{"formula": "La2CuZnN", "sg": "P4/mmm", "xc": "AM05", "mean atomic volume [A^3/atom]": 20.1}